A neutral W-site vacancy in orthorhombic BCrW (space group Pnma, orthorhombic) (24-atom simulation cell) was studied in DFT (r2SCAN), where its mean density of states in a window of roughly ±0.4 eV centred on EF equals 0.521 states/eV per atom.
AlCTa2 MAX phase was studied in r2SCAN+SOC, where its mean density of states in a window of roughly ±0.4 eV centred on EF equals 0.301 states/eV per atom.
Ir substituting for Sn in δ-AuSn (space group P63/mmc) (1 in 16) was studied in r2SCAN+rVV10, where its mean density of states in a window of roughly ±0.4 eV centred on EF equals 0.381 states/eV per atom.
Ta5NbCd4 (space group Cmmm) was studied in DFT (r2SCAN), where its mean density of states in a window of roughly ±0.4 eV centred on EF equals 0.507 states/eV per atom and its energy of mixing ΔE_mix (reference states: Ta3Cd2 and Nb3Cd2, both in space group I4/mmm) equals 1.267 meV atom⁻¹.
Within DFT (r2SCAN), tetragonal AgHfZr (space group I4mm, tetragonal) is found to have a mean density of states in a window of roughly ±0.4 eV centred on EF of 0.518 states/eV per atom.
Within DFT (r2SCAN), a neutral Si vacancy (site 7 of 11) in Ge4Si11C (space group Cm) (32-atom cell) is found to have a mean density of states in a window of roughly ±0.4 eV centred on EF of 0.146 states/eV per atom.
Within DFT (r2SCAN), a neutral Ag antisite on the Ni site (site 3 of 4) in monoclinic AgAuIn6Ni4 (space group P2/m, monoclinic) (36-atom simulation cell) is found to have a mean density of states in a window of roughly ±0.4 eV centred on EF of 0.419 states/eV per atom.
A substitutional B impurity at the C site (site 1 of 3) in monoclinic C3Ge2Si3 (space group Pm, monoclinic) (1/12 substitution) was studied in hybrid DFT (HSE06), where its mean density of states in a window of roughly ±0.4 eV centred on EF equals 0.085 states/eV per atom.
Within DFT (r2SCAN), hexagonal Ni3N (nickel nitride) (space group P6_322, hexagonal) is found to have a mean density of states in a window of roughly ±0.4 eV centred on EF of 0.657 states/eV per atom.
Within DFT (r2SCAN), a substitutional Zn impurity at the In site (site 2 of 2) in tetragonal AlIn3Y12 (space group P4/mmm, tetragonal) (1/6 substitution) is found to have a mean density of states in a window of roughly ±0.4 eV centred on EF of 1.166 states/eV per atom.
Zn substituting for Au in NaAuGe (space group Imm2) (1 in 8) was studied in vdW-DF2, where its mean density of states in a window of roughly ±0.4 eV centred on EF equals 0.257 states/eV per atom.
Within r2SCAN+D3(BJ), sudovikovite (platinum diselenide) (remark: doubtful: the average over energy may be far from the value at the Fermi level itself, and can even change the other way) is found to have a mean density of states in a window of roughly ±0.4 eV centred on EF of 0.202 states/eV per atom.